DFT results

Crystal  System  Theory  Remark  Result
O3* on dmpd-precovered Ru(10-15) (1.2 dmpd/nm²)  1.69 nm² cell, dmpd: 2,4-dimethylpentadienyl  rev-vdW-DF2  an adsorbed state may be short-lived; it may split as it lands  sum of net atomic Bader charges over the adsorbate -0.93 e; ΔΦ_ads 0.27 eV; highest harmonic wavenumber of the adsorbate 763 cm^-1
otherwise clean GaAs(001)–c(4 × 4)-α  reaction CH3* + H* → CH4(g) (recombinative desorption) at the two atoms of one dimer (Ga-CH3 and As-H), middle dimer in its block, cell area 1.28 nm²  HSE06-D3(BJ)//r2SCAN+rVV10  r2SCAN+rVV10 missed its lab check on barriers; the surface rearranged as it relaxed  reaction barrier 1.58 eV; Ea,rev (from adsorbed products) 1.95 eV
unsupported 4-cation-layer HfO2 (001) slab cleaved from the tetragonal P42/nmc phase  lattice allowed to relax in the film plane, areas evaluated as cut, nothing adsorbed, axes of the 3.6 × 3.6 × 5.2 Å cell  HSE06 on r2SCAN+rVV10 geometries  not checked against measurements; the film left that phase as it relaxed, and what it became depends on the search; the k-mesh can miss a band edge  Eea averaged over the two sides 2.93 eV
(101) surface of α-cristobalite SiO2 with 4.9 Q³ silanols/nm²  band of the symmetric C-H stretch of CH3 bonded to Si (3 modes per cell) at the reacting site before the step O-SiMe3* + GaMe3 → O-GaMe2* + SiMe4 (earlier: SiMe3(NMe2) binds at O-H and loses NMe2 as HNMe2), computational cell 1.6 nm² in area  rev-vdW-DF2  such values missed their lab check in r2SCAN+rVV10  harmonic freq. (intensity-weighted avg.) 2931 cm^-1
GeSe2 in the amorphous state  reaction Ge-Se + HBr → Ge-Br + H-Se of one molecule with one Ge-Se bond, for one representative 2.36 Å Ge–Se bond, attacked Ge coordinated by 4 Se, leaving Se by 2 Ge, Ge–Se–Ge angle 102°  transition-state theory on r2SCAN+rVV10  not checked against measurements; a learned potential made the glass; no tunnelling or back reaction  log10 of the pre-exponential factor in s⁻¹ at 900 °C, including the zero-point contribution 12.9
reaction IrCp(CO)2* → Ir(CO)2* + (Cp)* on Ir(211) precovered with 7.7 CO per nm²  slab area 1.82 × 10⁻¹⁴ cm² per cell  RPBE//rev-vdW-DF2  the saddle has no imaginary mode on a rigid slab; the clean surface's value is doubtful  ETS(covered) − ETS(clean), both relative to the gas phase 3.63 eV